DFT results

According to PBEsol, SiO$_2$ (Ibam) (-3.6% strain applied along the [100] axis) has an energy relative to the unstrained cell of 2.192 meV/atom and a uniaxial stress, positive in tension of -1.592 GPa.

According to PBEsol, Cd$_2$Zn$_4$S$_3$Se$_3$ (P3m1) ((10$\bar{1}$0)-plane biaxial strain: -0.5%) has an energy relative to the unstrained cell of 0.383 meV/atom and a mean in-plane stress, positive in tension of -0.547 GPa.

According to PET-MAD-S 1.6 (machine-learned potential), Ag ((111)-plane biaxial strain: +1.5%) has an energy relative to the unstrained cell of 3.571 meV/atom and a mean in-plane stress, positive in tension of 2.080 GPa.

At the r²SCAN level, Ge5Si3 (Pm) (+1.2% biaxial strain in the (001) plane) shows an energy relative to the unstrained cell of 3.762 meV/atom and a mean in-plane stress, positive in tension of 2.270 GPa.